Calculated properties

compound  symmetry  theory  compression modulus [GPa]
Sc8Zr7N6  R-3m  DFT-r2SCAN  119